Simulation summary

Rh₅Cu₂ (space group Immm), uniaxial strain ε = -2.4% along [001] / DFT-r2SCAN / maximum first-shell bond length around rhodium: 2.689 Å / strain averaged over the two transverse directions: 0.784 %